First-principles data

| Compound | Space group | System | Method | Remark | Minimum Xe ion energy to give the threshold recoil (for any lasting damage) [eV] | Minimum electron energy to give the threshold recoil (for any lasting damage) [keV] |
|---|---|---|---|---|---|---|
| InP | F-43m, #216 | P primary knock-on atom (PKA), PKA coordinated by 4 In, 144-atom supercell, 0 K, recoil direction [0.17 -1 0.01], 48° from the direction to a bonded neighbor, impact parameter 1.7 Å with the In atom 4.6 Å ahead | r²SCAN molecular dynamics | not checked against measurements; from the kinematics of one head-on collision with a free atom | 24.3 | 180 |